* Sc4V23NiGe24 (C2), (110) surface: r²SCAN surface energy per unit area 1.76 J/m2